Calculated properties

Ga2Sn4BiAs (P1) was studied in SG4 (remark: doubtful: it includes the strain energy of another functional's geometry), where its formation enthalpy equals 0.06 eV atom⁻¹.
Within LDA, ZnSnSe (P3m1) is found to have a V/N of 21.0 Å³ per atom.